AlGa2P3O12 (C2) was studied in GGA-PBEsol (remark: doubtful: it includes the strain energy of another functional's geometry), where its ΔE_mix vs. P3121 GaPO4 and P3121 AlPO4 equals 0.511 meV/atom.